* single Pt atom adsorbed on a suspended h-BN monolayer: HSE06 (remark: not checked against measurements) binding energy of the free neutral atom to the sheet (positive if bound) 1.15 eV
* metal–ferroelectric–metal stack (P4mm BaTiO3 (001) film, TiN (001) electrodes, short-circuited), 17 cation planes thick, ending in TiO2, rock-salt TiN strained to fit the film, abrupt single-domain model: r2SCAN+rVV10 (remark: not checked against measurements; the electrode is strained by up to 6.1%; carriers spilled into the film in r2SCAN+rVV10, so barriers and fields reflect a pinned band edge, not the interface) out-of-plane polarisation at the film centre normalised to the bulk value 80 %
* a-InGaZnO4 at a low density of 5.24 g/cm³, Ga atom (neighbours O at 1.82, 1.83 and 1.86 Å; H at 1.62 Å; nearest metal Ga at 3.06 Å; 1.62 Å from the defect) at an O vacancy holding two H (charge +2; as one H on metal and a hydroxyl; the missing O was bonded to 2 In and 1 Ga; nearest metals Ga at 1.8 Å, In at 2.3 Å, In at 2.4 Å, Ga at 3.2 Å and In at 3.4 Å): LAK on r2SCAN geometries (remark: such values missed their lab check; a learned potential made the glass) gallium-71 quadrupolar coupling C_Q 10.3 MHz, EFG asymmetry parameter η 0.85
* monoclinic HfO2, space group P21/c, with Ti substituted on 18.8% of the cation sublattice, fully relaxed, single Hf26Ti6O64 SQS: PBEsol (remark: not checked against measurements) average high-frequency dielectric constant ε_∞ 5.36
* aqueous-phase reaction of [Zn(C2H3O2)(H2O)5]⁺ with C2H3O2⁻ giving [Zn(C2H3O2)2(H2O)4] + H2O, ligand, in any protonation state: acetate: LC-ωPBE-D3(BJ)/SMD//B3LYP-D4 with no outer waters (remark: the same calculation in ωB97M-V/SMD missed its lab check; the method's mean absolute error on like measurements is 8.8 log units) log10 of the association constant at 25 °C 5.0
* gaseous AlMe(acac)⁻, triplet, anion of: (acetylacetonato)(methyl)aluminium: ωB97X-D3(BJ) (remark: a ground state's spin is unsure) distance from central Al to ligand C 1.991 Å, distance from central Al to ligand O 1.793 Å, smallest C–Al–O bond angle 110 deg, maximum C-Al-O angle 111 deg, oxygen–aluminum–oxygen angle 102 deg
* amorphous InGaO_x (In/Ga = 1/1), O atom (bonded to 1 In and 2 Ga; 3.51 Å from the defect) at an O vacancy (charge 0; the missing O was bonded to 2 In and 1 Ga; nearest metals Ga at 1.7 Å, In at 1.9 Å, In at 2.0 Å, Ga at 3.7 Å and In at 3.7 Å): r2SCAN (remark: not checked against measurements; a learned potential made the glass; the structure isn't a minimum in HSE06; with the core hole its sign may differ) initial-state contribution to the O 1s binding energy shift from the average over O atoms in the defect-free film 0.00 eV, initial-state O 1s core-level binding energy shift relative to the same atom in the defect-free structure -0.01 eV
* clean Si(001)-2×1 having a lone antimony atom in the subsurface position just under the site, reaction AsH3(g) → AsH2* + H* (dissociative adsorption) at the two atoms of one dimer (bare Si and bare Si), in-plane supercell area 2.36 nm²: transition-state theory on RPBE//r2SCAN+rVV10 (remark: r2SCAN+rVV10 missed its lab check on barriers; its electronic state is in doubt) log10(rate/s⁻¹) per free site from the gas at 1 Torr, 400 °C 0.3, log10(rate/s⁻¹) per free site from the gas at 1 Torr, 600 °C 0.9, log10(rate/s⁻¹) per free site from the gas at 1 Torr, 800 °C 1.2, log10(rate/s⁻¹) per free site from the gas at 1 Torr, 1000 °C 1.5, log10 k (s⁻¹) for barrier crossing from the adsorbed state, 400 °C 8.6, log10 k (s⁻¹) for barrier crossing from the adsorbed state, 600 °C 9.6
* bare Cu(111), reaction Co(CO)3(NO) → Co(CO)3* + NO*, 0.88 nm² cell: optB88-vdW//r2SCAN+rVV10 (remark: r2SCAN+rVV10 missed its lab check on barriers; a structure isn't fully relaxed) activation energy from the adsorbed state 0.29 eV, ΔE‡ relative to the separated reactants -0.24 eV
* CNH on the (0001) surface of cobalt: rev-vdW-DF2 net Bader charge of the adsorbate -0.44 e, adsorbate-induced work function change, one adsorbate per 0.85 nm² -0.26 eV, harmonic ν_max of the adsorbate 3401 1/cm
* bare rutile TiO2(110), ordered monolayer of the phosphonic acid C12H27O3P (R-PO(OH)2 → RPO3H* + H*, R = dodecyl, H* on a surface anion): rev-vdW-DF2 (remark: this kind of calculation missed its lab check; sensitive to the slab's thickness; at one density or more, not every molecule is bonded to the surface; at one density or more, protons moved, so the layer isn't quite the equation's product) most stable coverage by energy per molecule (among 2.61, 3.49 and 5.23) 2.61 molecules/nm²
* three-coordinated Si defect (2 × Si, 1 × O neighbors) near the interface of Si(001) with a SiO2/HfO2 stack, SiO2 next to the Si, 0.6 Å into the Si from interface 1, the upper (001) face of Si against SiO2, total charge +1, reaction: Si-H + H in a bond of the channel → bare Si + H2: HISS (remark: one path at one site in one model; the same calculation in HSE06 missed its lab check) energy of the transition state relative to the final state 0.78 eV
* reaction C2* → 2 C* on Si-terminated ZrSi2(021) (axes c < a < b): optB88-vdW//rev-vdW-DF2 (remark: the same calculation in rev-vdW-DF2 missed its lab check; a much lower path may exist) transition-state energy relative to the adsorbed reactant 2.17 eV
* gas-phase dissociative electron attachment e⁻ + Sn(O)Me2 → Sn(O)Me + CH3⁻: ωB97M-V//ωB97X-D3(BJ) (remark: not checked against measurements) thermodynamic threshold (T = 0 K) 2.25 eV
* alpha-GeSe (space group Pnma), Hf on Ge's site: DD-RSH-CAM shortest Hf–Se separation, defect charge +2 2.73 Å, off-center displacement of Hf (charge state +2) 0.68 Å, shortest Hf–Se separation, defect charge +1 2.67 Å, off-center displacement of Hf (charge state +1) 0.49 Å, shortest Hf–Se separation, defect charge 0 2.66 Å, off-center displacement of Hf (charge state 0) 0.48 Å
* interstitial H in a stack of amorphous SiO2 between TiN(001) electrodes with 1.7 extra O per nm², d = 2.0 Å from the electrode's outermost plane, interface 1, 8.6×10¹³ cm^-2: PBEsol (remark: one site in one model) change in the electrode's Bader electron count caused by the defect -0.63, net Bader charge of the H atom -0.63 e